First-principles data

According to r2SCAN+rVV10, Ge(110) bearing one H per top Ge atom, following adsorption of 4.4 HCl per nm² (1.36 nm² surface cell) (remark: a rebuilt layer, which a real surface needn't reach) has an average Bader charge, before surface modification, on surface Ge atoms that receive 1 added H of 0.00 e, a mean Bader charge of surface Ge bonded to 1 added H, after modification of 0.31 e, a pre-modification average Ge–Ge back-bond distance (bonds that remain unbroken) at surface Ge sites that bind 1 added H of 2.447 angstrom and a mean Ge–Ge back-bond length after modification, intact back bonds of surface Ge bonded to 1 added H of 2.426 angstrom.